Computed values

Compound; Symmetry; Case; expt.; Theory; Result
HgBaGeSe4; Ama2; +5.4% shear strain between [001] and [010]; unstrained HgBaGeSe4 (orthorhombic, Ama2): band gap 2.49 eV; LAK; computed Eg 1.79 eV
ordered AlP0.5As0.5; Cm; -; -; r2SCAN; computed lowest direct band-gap energy E_dir 2.091 eV